Calculated properties

Compound & Case & Functional & Remark & Result \\
\hline
amorphous In-Ga-O with In:Ga = 3:1 & O atom (bonded to 2 In and 1 Ga; 3.90 Å from the defect) at interstitial H (charge -1; as a hydroxyl; nearest metals In at 2.3 Å, In at 2.4 Å, In at 2.7 Å, In at 2.9 Å and In at 2.9 Å) & HSE06 on r2SCAN geometries & such values missed their lab check; a learned potential made the glass; metals trap two of the electrons, and in HSE06 such forms are almost never as stable as charge +1 & nuclear quadrupole coupling constant C_Q of ¹⁷O 4.78 MHz \\
amorphous Ga2O3 & O atom (bonded to 3 Ga at 1.84 to 1.89 Å) (the highest in coupling of 4 such), melt-quench model no. 5, without defects & r2SCAN with semicore states & such values missed their lab check; a learned potential made the glass & nuclear quadrupole coupling constant C_Q of ¹⁷O 6.06 MHz \\
amorphous oxide with a metal composition of In:Ga:Zn = 2:1:1 & O atom (bonded to 3 In and 1 Ga at 1.93 to 2.22 Å), melt-quench model no. 8, without defects & r2SCAN with semicore states & such values missed their lab check; a learned potential made the glass & nuclear quadrupole coupling constant C_Q of ¹⁷O -2.04 MHz \\
amorphous In-Ga oxide (In:Ga = 1:5) & O atom (bonded to 2 In and 2 Ga; 3.39 Å from the defect) at an O vacancy holding one H (charge -1; as H on metal; the missing O was bonded to 1 In and 2 Ga; nearest metals Ga at 1.7 Å, In at 1.8 Å, Ga at 2.2 Å, Ga at 3.2 Å and Ga at 3.3 Å) & r²SCAN & such values missed their lab check; a learned potential made the glass; metals trap two of the electrons, and in HSE06 such forms are almost never as stable as charge +1 & nuclear quadrupole coupling constant C_Q of ¹⁷O 2.22 MHz; electric field gradient asymmetry parameter 0.31 \\
amorphous oxide with a metal composition of In:Ga:Zn = 2:1:2 & O atom (bonded to 1 In and 3 Zn at 1.91 to 2.36 Å), melt-quench model no. 7, without defects & r2SCAN with semicore states & such values missed their lab check; a learned potential made the glass & nuclear quadrupole coupling constant C_Q of ¹⁷O -2.63 MHz \\
amorphous In-Zn-O with In:Zn = 1:2 & O atom (bonded to 3 In and 1 Zn; to 4 In without the defect; 3.26 Å from the defect) at interstitial H (charge -1; as H on metal; nearest metals Zn at 1.6 Å, Zn at 1.9 Å, In at 2.2 Å, Zn at 3.0 Å and In at 3.4 Å) & LAK on r2SCAN geometries & such values missed their lab check; a learned potential made the glass; usually not the lowest form at this charge & nuclear quadrupole coupling constant C_Q of ¹⁷O 2.07 MHz \\
amorphous In-Ga-O with In:Ga = 1:1 & O atom (bonded to 1 In and 2 Ga; 3.76 Å from the defect) at interstitial H (charge +1; as a hydroxyl; nearest metals Ga at 2.4 Å, Ga at 2.7 Å, In at 2.8 Å, In at 2.8 Å and In at 2.8 Å) & LAK on r2SCAN geometries & such values missed their lab check; a learned potential made the glass & nuclear quadrupole coupling constant C_Q of ¹⁷O 4.71 MHz \\
amorphous Ga-Zn oxide (Ga:Zn = 1:1) & O atom (bonded to 2 Ga and 1 Zn; 2.73 Å from the defect) at interstitial H (charge -1; as H on metal; nearest metals Zn at 1.7 Å, Zn at 1.8 Å, Ga at 3.0 Å, Ga at 3.1 Å and Ga at 3.1 Å) & LAK on r2SCAN geometries & such values missed their lab check; a learned potential made the glass; usually not the lowest form at this charge & nuclear quadrupole coupling constant C_Q of ¹⁷O -4.46 MHz \\
amorphous In-Zn-O with In:Zn = 1:3 & O atom (bonded to 1 In and 4 Zn; 3.26 Å from the defect) at an O vacancy (charge 0; the missing O was bonded to 1 In and 3 Zn; nearest metals In at 1.7 Å, Zn at 1.8 Å, Zn at 2.1 Å, Zn at 2.5 Å and In at 3.3 Å) & LAK on r2SCAN geometries & such values missed their lab check; a learned potential made the glass; it may ionize in a larger cell & nuclear quadrupole coupling constant C_Q of ¹⁷O 2.80 MHz \\
amorphous Ga-Zn-O with Ga:Zn = 5:1 & O atom (neighbours Ga at 1.82 Å (which has 4 O), Ga at 1.89 Å (5 O), Ga at 1.94 Å (5 O); 3.33 Å from the defect) at interstitial H (charge -1; as H on metal; nearest metals Zn at 1.7 Å, Ga at 1.7 Å, Ga at 2.6 Å, Ga at 2.6 Å and Ga at 3.3 Å) & HSE06 on r2SCAN geometries & such values missed their lab check; a learned potential made the glass; usually not the lowest form at this charge & nuclear quadrupole coupling constant C_Q of ¹⁷O 4.70 MHz; electric field gradient asymmetry parameter 0.43 \\
amorphous Ga-Zn-O with Ga:Zn = 1:2 & O atom (bonded to 1 Ga and 3 Zn; 3.22 Å from the defect) at an O vacancy (charge 0; the missing O was bonded to 1 Ga and 3 Zn; nearest metals Zn at 1.5 Å, Ga at 1.7 Å, Zn at 2.2 Å, Zn at 2.2 Å and Zn at 3.3 Å) & LAK on r2SCAN geometries & such values missed their lab check; a learned potential made the glass; the sign means little, as η is near 1 & nuclear quadrupole coupling constant C_Q of ¹⁷O 3.63 MHz \\
amorphous In-Ga-Zn oxide (In:Ga:Zn = 1:3:2) & O atom (bonded to 1 In, 1 Ga and 1 Zn; 2.85 Å from the defect) at an O vacancy holding one H (charge +1; as H on metal; the missing O was bonded to 2 In and 1 Ga; nearest metals In at 1.9 Å, In at 2.1 Å, Ga at 2.8 Å, Zn at 3.3 Å and Ga at 3.4 Å) & HSE06 on r2SCAN geometries & such values missed their lab check; a learned potential made the glass & nuclear quadrupole coupling constant C_Q of ¹⁷O 5.35 MHz \\
amorphous oxide with a metal composition of In:Ga:Zn = 1:3:6 & O atom (bonded to 1 In and 3 Zn; 3.93 Å from the defect) at an O vacancy holding two H (charge 0; as two H on metals; the missing O was bonded to 2 Ga and 1 Zn; nearest metals Ga at 1.8 Å, Ga at 1.9 Å, Zn at 2.5 Å, Ga at 2.6 Å and Zn at 3.2 Å) & r²SCAN & such values missed their lab check; a learned potential made the glass & nuclear quadrupole coupling constant C_Q of ¹⁷O -2.58 MHz; electric field gradient asymmetry parameter 0.24 \\
amorphous In2O3 & O atom (bonded to 4 In; 3.88 Å from the defect) at interstitial H (charge +1; as a hydroxyl; nearest metals In at 2.5 Å, In at 2.6 Å, In at 2.7 Å, In at 2.8 Å and In at 2.9 Å) & LAK on r2SCAN geometries & such values missed their lab check; a learned potential made the glass & nuclear quadrupole coupling constant C_Q of ¹⁷O 2.34 MHz \\
amorphous In-Zn-O with In:Zn = 2:1 & O atom (bonded to 2 In and 2 Zn at 1.95 to 2.42 Å), melt-quench model no. 3, without defects & LAK on r2SCAN geometries & such values missed their lab check; a learned potential made the glass; the sign means little, as η is near 1 & nuclear quadrupole coupling constant C_Q of ¹⁷O 1.59 MHz \\
amorphous oxide with a metal composition of In:Ga:Zn = 5:1:6 & O atom (bonded to 1 In, 1 Ga and 2 Zn; 3.97 Å from the defect) at interstitial H (charge -1; as a hydroxyl; nearest metals Zn at 2.4 Å, Zn at 2.4 Å, Zn at 2.4 Å, Ga at 2.6 Å and In at 2.7 Å) & HSE06 on r2SCAN geometries & such values missed their lab check; a learned potential made the glass; it may ionize in a larger cell; metals trap two of the electrons, and in HSE06 such forms are almost never as stable as charge +1; includes a lasting rearrangement of the glass & nuclear quadrupole coupling constant C_Q of ¹⁷O -2.81 MHz \\